Simulation summary

When EuPd<sub>3</sub>Se<sub>4</sub> [Pm-3n] is calculated with r2SCAN, Reuss's bound at 300 K, the Reuss bulk modulus at 300 K by r2SCAN is 85.4 GPa. When Ti<sub>5</sub>Al<sub>2</sub>C<sub>3</sub> MAX phase is calculated with r²SCAN, the phonon-limited resistivity at 300 K along the best direction is 11.12 μΩ cm, the ratio of the highest to the lowest resistivity by direction is 7.09, the phonon-limited resistivity at 77 K by Ziman's formula in r2SCAN is 0.94 μΩ cm, the rise of the phonon-limited resistivity with temperature at 300 K in r2SCAN is 0.452 % per K, the Drude lifetime of the electrons at 300 K in r2SCAN is 26.3 fs and the plasma energy in r2SCAN is 3.45 eV. When G-type Nd2Si2O7 [P21/c] is calculated with r²SCAN, the density is 4.98 g/cm³ and the energy above competing phases is 6 meV/atom. In experiments on it, the density is 5.04 g/cm³ (type G (pseudo-orthorhombic, P21/n), powder, X-ray density). We ran r2SCAN+U on NiTe<sub>2</sub>O<sub>5</sub> [P-1] and found that its density is 5.80 g/cm³ and its energy above competing phases is 59 meV/atom. Measurements on NiTe2O5 (Pnma) find a density of 5.71 g/cm³ (single crystal).